Calculations on an ordered monolayer of the sulfonic acid C6H6O3S (R-SO3H → RSO3* + H*, R = phenyl, H* on a surface anion) on adsorbate-free AlN(10-10) (3.24 molecules per nm², 1 per cell) with rev-vdW-DF2 (remark: this kind of calculation missed its lab check; such tilts were far too large) yield a tilt of the tails from the surface normal of 50 degrees. With rev-vdW-DF2, we obtain for an ordered monolayer of the thiol C11H22S (R-SH → RS* + H*, R = undec-10-enyl, H* on a surface anion) on unpassivated (110) face of rutile-structured TiO2 (2.61 molecules per nm², 1 per cell) (remark: this kind of calculation missed its lab check; sensitive to the slab's thickness; such tilts were far too large; protons moved, so the layer isn't quite the equation's product) a tilt of the tails from the surface normal of 64 degrees. With rev-vdW-DF2, we obtain for an ordered monolayer of the phosphonic acid C11H23O3P (R-PO(OH)2 → RPO3H* + ½ H2, R = undec-10-enyl) on bare W(110) (3.54 molecules per nm², 1 per cell) (remark: this kind of calculation missed its lab check; such tilts were far too large) a tilt of the tails from the surface normal of 52 degrees. Calculations on an ordered monolayer of the phosphonic acid C10H6F17O3P (R-PO(OH)2 → RPO3H* + H*, R = 1H,1H,2H,2H-perfluorodecyl, H* on a surface anion) on bare tetragonal SrTiO3(001), SrO-ended (3.3 molecules per nm², 1 per cell) with rev-vdW-DF2 (remark: this kind of calculation missed its lab check; such tilts were far too large; protons moved, so the layer isn't quite the equation's product; includes a rearrangement of the surface) yield a tilt of the tails from the surface normal of 32 degrees.